Within r²SCAN+U, MgMoO3 in Pnma, no. 62 is found to have a volume of 11 Å³/atom.
Within r2SCAN meta-GGA, MgTi3N in Pm-3m is found to have a volume of 15 Å³/atom.